First-principles data

Formula  System  Method  Remark  ¹⁷O C_Q [MHz]
amorphous InGaZnO₄ with a low mass density of 5.24 g cm⁻³  O atom (bonded to 2 In and 1 Ga at 1.82 to 2.15 Å), quenched sample no. 4, free of defects  LAK on r2SCAN geometries  such values missed their lab check; a learned potential made the glass  4.58